Calculated properties

formula & symmetry & case & functional & remark & result \\
\hline
ScCuS2 & R-3m & - & HISS & - & minimum optical phonon frequency ω$_{min}$ at the Γ point (imaginary modes negative) 82.19 cm-1 \\
trigonal Al1 As1 Ga1 N1 & P3m1 & - & DFT-HSE06 & - & calculated E$_{gap}$ 0.00 eV \\
rhombohedral As4 Ga3 In4 P3 & R3m & - & PBE0 & - & calculated E$_{g}$^dir 1.304 eV \\
Li3VTe4 & P-43m & - & PBEsol+DMFT & - & largest paramagnetic-state d-shell local moment at long times 0.000 Bohr magnetons; instantaneous d-shell moment (maximum over sites) 1.780 Bohr magnetons \\
cubic Bi1 In4 Sb3 & P-43m & - & LDA+SOC & without LO-TO splitting & ω$_{max}$(Γ) 173 cm-1 \\
tetragonal F5 Ga1 Na2 & P4/mmm & - & DFT-HSE06 & - & mean atomic volume 14.8 Å^3/atom \\
monoclinic Al1 Co2 Pt2 & C2/m & - & TASK & - & net spin moment 0.83 Bohr magnetons per atom \\
NbSi4C2Ge3 & Imm2 & - & DFT-PBEsol & - & formation energy from the elements 0.21 eV/atom \\
triclinic Br1 Cl1 Hf1 Se2 & P1 & - & RS-DDH & - & calculated E$_{gap}$ 2.70 eV \\
orthorhombic Lu3 P6 Y1 Zr2 & Amm2 & biaxial ε$_{∥}$ = +1.5%, (010) plane & LDA (VWN) & - & DOS near E$_{F}$ (about ±0.4 eV) 0.284 states/eV per atom \\
tetragonal Ca1 Cu1 Ge2 Ru1 & I-4m2 & - & DFT-r2SCAN & - & ρλ product along [001] 22.12 10⁻¹⁶ Ω m² \\
cubic Al1 Cu2 Ti1 & Fm-3m & biaxial ε$_{∥}$ = +2%, (110) plane & r²SCAN+D3(BJ)-ATM & - & DOS near E$_{F}$ (about ±0.2 eV) 0.406 states/eV per atom; ⟨v$_{F}$⟩ 5.216 10⁵ m/s; E(ε) − E(0) 9.563 meV atom⁻¹; avg. in-plane stress (+ = tension) 5.577 GPa \\
NaLiSrSiO4 & I-4 & -3% biaxial strain in the (001) plane, other dimensions held & r²SCAN+D4 & without LO-TO splitting & ω$_{max}$(Γ) 918 cm-1 \\
TaNb2Te6H3 & Cm & - & rVV10 & - & formation energy from the elements -0.39 eV/atom \\
monoclinic La2 O4 Sr1 & C2/m & - & rVV10 & doubtful & directionally averaged hole effective mass (harmonic mean) 2.511 m_e \\
triclinic Ag2 B1 Ga1 S1 Se3 & P1 & biaxially strained by +2% in the (001) plane, cell otherwise fixed & DD-RSH-CAM & - & calculated E$_{gap}$ 2.32 eV \\